Formula, Space group, System, Method, Remark, Result
KRbMnF5, Pmmm, -, r2SCAN meta-GGA, -, Debye temperature from elastic constants 246.8 K
W3Au, Fm-3m, -, EAM (force field), -, volume per atom 17 Å³ per atom
Y2Sb, I4/mmm, -, r²SCAN+D3(BJ)-ATM+SOC, -, mean density of states in a window of roughly ±0.4 eV centred on EF 1.003 states/eV per atom
MnCu3Al6, P3m1, "(11-20) slab, 6.1 Å film", DFT (PBEsol), -, largest atomic spin magnetic moment 2.999 μB
RuIr2NiAl4, P4mm, "neutral Ir vacancy (8-fold site), 32-atom cell, from the pure elements", optB88-vdW, doubtful: it includes the strain energy of another functional's geometry, energy of formation 1.9 eV
Sn3Ge5C2, Imm2, "(100) slab, 7.7 Å film", r2SCAN meta-GGA, -, mean density of states in a window of roughly ±0.2 eV centred on EF 0.198 states/eV per atom
K2TeI2Br2, Fmmm, -, PBEsol+D3, -, formation energy per atom -1.4 eV per atom
NbCu2Zn3, P4/mmm, "lithium dopant on a zinc site (14-fold site), 1 in 12", optPBE-vdW, doubtful: it includes the strain energy of another functional's geometry, energy of substitution -0.2 eV
Hf3RhCo2, Cmmm, -, r2SCAN meta-GGA, -, formation energy per atom -0.5 eV per atom
Al6Ge5, R-3c, "Cl substituting for Al, 1 in 24", r2SCAN meta-GGA, -, a-axis lattice constant 11.51 Å; unit-cell parameter c 11.69 Å; average bond length at the dopant site (5 nearest neighbors) 2.911 Å; ΔV/V (per-atom volumes) 1.156 %
W8Ru, I4/mmm, -, DFT (PBEsol), -, volume per atom 15 Å³ per atom
Ti17Sn, P6/mmm, close pair, HSE06 hybrid DFT, -, mean density of states in a window of roughly ±0.4 eV centred on EF 0.638 states/eV per atom
potassium metatitanate, Cmcm, "strontium dopant on a potassium site, 1 in 12", r2SCAN meta-GGA, -, total spin moment ms of the cell 1 μB; largest atomic spin magnetic moment 0.302 μB
plutonium, Fddd, "(010) slab, 6.9 Å film", DFT (PBEsol), -, mean density of states in a window of roughly ±0.2 eV centred on EF 3.139 states/eV per atom
CaCuPtGe2, I-4m2, "neutral vacant calcium site, 25-atom cell", DFT (PBEsol), -, mean density of states in a window of roughly ±0.4 eV centred on EF 0.430 states/eV per atom
Co2Pt2Ni7, C2/m, -, r2SCAN meta-GGA, -, minimum nearest-neighbour distance 2.400 Å
NbWRh2Ni4, Cmmm, -, WC, doubtful: it includes the strain energy of another functional's geometry, mixing energy relative to WRhNi2 and NbRhNi2 in the P4/mmm structure 6.261 meV atom⁻¹
TaW2SnS8, Imm2, "neutral interstitial lithium atom, 24-atom cell", DFT-LDA, "doubtful: the cells may differ in a second way, such as a distortion that only some of them made, so their differences needn't come from the stated change", mean density of states in a window of roughly ±0.4 eV centred on EF 0.222 states/eV per atom
HfPt3Se5Te3, P3m1, -, MS0, -, mean density of states in a window of roughly ±0.4 eV centred on EF 0.273 states/eV per atom
Ca4N2BrI, R-3m, "(11-20) surface, 7.4 Å film", rev-vdW-DF2, doubtful: it includes the strain energy of another functional's geometry, surface formation energy 0.8 J/m²
Ta3MoIr8Co4, Cm, -, r²SCAN+rVV10, doubtful: it includes the strain energy of another functional's geometry, mixing energy relative to TaIr2Co and MoIr2Co in the Ama2 structure -5.561 meV atom⁻¹
ZrCuSn, P-6m2, "(11-20) slab, 4.4 Å film", vdW-DF2, -, work function 4.3 eV
SrMg2WN4, Pmn21, "neutral vacant magnesium site, 32-atom cell", r2SCAN meta-GGA, -, total spin moment ms of the cell 2 μB; largest atomic spin magnetic moment 0.351 μB
YRhZn2Cd2, Imm2, -, PET-OMat-S (machine-learned potential), -, volume per atom 18 Å³ per atom
alpha-strontium metatantalate, -, "sodium dopant on a strontium site, 1 in 4", r2SCAN meta-GGA, -, a-axis lattice constant 11.06 Å; b lattice parameter 7.643 Å; unit-cell parameter c 5.617 Å; average bond length at the dopant site (8 nearest neighbors) 2.645 Å; ΔV/V (per-atom volumes) 0.081 %
Pt2SSe, P-4m2, "chlorine dopant on a sulfur site, 1 in 8", HSE06 hybrid DFT, -, calculated largest eigenvalue gap in the neighborhood of the Fermi level 1.146 eV; calculated HOMO-LUMO energy gap ΔEHL 0.000 eV
barium bromide, P31m, "cesium dopant on a barium site (site 1 of 2), 1 in 9", HSE06 hybrid DFT, -, calculated largest eigenvalue gap in the neighborhood of the Fermi level 4.846 eV; calculated HOMO-LUMO energy gap ΔEHL 0.000 eV
YScAgCu, P4mm, "lithium dopant on a copper site, 1 in 8", DFT-LDA, doubtful: it includes the strain energy of another functional's geometry, energy of substitution 0.7 eV
CdHgZn6Te8, Cm, -, r2SCAN meta-GGA, -, formation energy per atom -0.5 eV per atom
Sc6Ru4Ir, Imm2, -, HSE06 hybrid DFT, -, formation energy per atom -0.7 eV per atom
Y2ScZn, P4mm, -, HISS, -, mean density of states in a window of roughly ±0.4 eV centred on EF 0.802 states/eV per atom
Pt3SeS5, -, "antimony dopant on a platinum site (next to 6 S) in a sheet, 1 in 9", DFT (PBEsol), -, total spin moment ms of the cell 1 μB; largest atomic spin magnetic moment 0.099 μB